DFT results

Within GFN1-xTB (tight binding), Ga5Al2N7 (Imm2) (ordered, space group Imm2, 43% unlike pairs) is found to have a total energy minus that of the Imm2 configuration in which 29% of pairs are unlike of -6.778 meV per atom.